Simulation summary

Crystal; Space group; Case; Functional; Remark; Result
Fe7Ni2; P-3m1; hydrogen interstitial (H_i); DFT-r2SCAN; -; "binding energy of one added H atom -0.43 eV; volume that one added H atom takes up 2.8 Å³; change of the cell's net moment with one H atom added -0.25 μB; net moment lost on adding one H atom 0.25 μB"
BaCd11; I41/amd; interstitial H; DFT-r2SCAN; -; "binding energy of one added H atom -0.56 eV; volume that one added H atom takes up 5.7 Å³; change of the cell's net moment with one H atom added 0.00 μB"
Ga4O7Sr; C2/c; hydrogen interstitial (H_i); DFT-r2SCAN; may include the filling of a band; binding energy of one added H atom -1.55 eV
CdMgO2; R-3m; hydrogen interstitial (H_i); DFT-r2SCAN; may include the filling of a band; binding energy of one added H atom -1.72 eV
HfPd9Sn2; P4/mmm; hydrogen interstitial (H_i); DFT-r2SCAN; -; "binding energy of one added H atom 0.03 eV; volume that one added H atom takes up 1.9 Å³; change of the cell's net moment with one H atom added 0.00 μB"
monoclinic C5Nb6; -; hydrogen interstitial (H_i); DFT-r2SCAN; in a cell of 11 atoms; "binding energy of one added H atom 0.06 eV; volume that one added H atom takes up 0.1 Å³"
NiPd3Sb2; Cmc2_1; hydrogen interstitial (H_i); DFT-r2SCAN; -; "binding energy of one added H atom -0.18 eV; volume that one added H atom takes up 2.7 Å³; change of the cell's net moment with one H atom added 0.00 μB"
B4Co4Sm; P4_2/n; hydrogen interstitial (H_i); DFT-r2SCAN; 4f moments left out; "binding energy of one added H atom -0.53 eV; volume that one added H atom takes up 2.6 Å³; change of the cell's net moment with one H atom added 1.08 μB"
Al2C3V5; R-3m; hydrogen interstitial (H_i); DFT-r2SCAN; with a doubt in its output; binding energy of one added H atom -0.31 eV
Ni4W; I4/m; hydrogen interstitial (H_i); DFT-r2SCAN; in a cell of 15 atoms; "binding energy of one added H atom -0.05 eV; volume that one added H atom takes up 2.3 Å³"
AlMnO5Si; Pnnm; hydrogen interstitial (H_i); DFT-r2SCAN; -; "binding energy of one added H atom -0.39 eV; volume that one added H atom takes up 3.5 Å³; change of the cell's net moment with one H atom added 1 μB"
Cu3La3Ni2; Cmcm; hydrogen interstitial (H_i); DFT-r2SCAN; -; "binding energy of one added H atom 0.59 eV; volume that one added H atom takes up 7.0 Å³; change of the cell's net moment with one H atom added 0.00 μB"
GaMg16Ra2; R3m; hydrogen interstitial (H_i); DFT-r2SCAN; -; "binding energy of one added H atom 0.30 eV; volume that one added H atom takes up 0.3 Å³; change of the cell's net moment with one H atom added 0.00 μB"
TaGe; P213; interstitial H; DFT-r2SCAN; -; "binding energy of one added H atom 0.12 eV; volume that one added H atom takes up 1.5 Å³; change of the cell's net moment with one H atom added 0.00 μB"
CdSeTe4Zn4; Imm2; hydrogen interstitial (H_i); r2SCAN+rVV10; -; "binding energy of one added H atom -1.95 eV; volume that one added H atom takes up 13.8 Å³; change of the cell's net moment with one H atom added 1 μB"
θ-Al2Cu; -; hydrogen interstitial (H_i); DFT-r2SCAN; -; "binding energy of one added H atom -0.34 eV; volume that one added H atom takes up 6.2 Å³; change of the cell's net moment with one H atom added 0.00 μB"
C6Ti5V; C2/m; hydrogen interstitial (H_i); DFT-r2SCAN; -; "binding energy of one added H atom -1.20 eV; volume that one added H atom takes up 3.1 Å³; change of the cell's net moment with one H atom added 0.00 μB"
Fe6CoSi; P4/mmm; interstitial H; DFT-r2SCAN; -; "binding energy of one added H atom -0.49 eV; volume that one added H atom takes up 3.4 Å³"
Hg3BeTe4; P-43m; interstitial H; r2SCAN+rVV10; may include the filling of a band; binding energy of one added H atom -1.59 eV
GeNbSb; P4/nmm; hydrogen interstitial (H_i); DFT-r2SCAN; -; "binding energy of one added H atom -1.20 eV; volume that one added H atom takes up 4.0 Å³; change of the cell's net moment with one H atom added 0.00 μB"
Fe2Ge3Mn3; P6_3/mcm; hydrogen interstitial (H_i); DFT-r2SCAN; -; "binding energy of one added H atom -0.24 eV; volume that one added H atom takes up -1.2 Å³; change of the cell's net moment with one H atom added -0.92 μB; net moment lost on adding one H atom 0.92 μB"
Ga2MoTi3; P-3m1; hydrogen interstitial (H_i); DFT-r2SCAN; -; "binding energy of one added H atom -0.32 eV; volume that one added H atom takes up 3.1 Å³; change of the cell's net moment with one H atom added 0.00 μB"
Ho4In21Ni10; C2/m; hydrogen interstitial (H_i); DFT-r2SCAN; 4f moments left out; "binding energy of one added H atom -0.09 eV; volume that one added H atom takes up 3.1 Å³; change of the cell's net moment with one H atom added 0.00 μB"
CaCu6O8; Fm-3m; hydrogen interstitial (H_i); DFT-r2SCAN; -; "binding energy of one added H atom 0.96 eV; volume that one added H atom takes up 7.5 Å³; change of the cell's net moment with one H atom added 0.83 μB"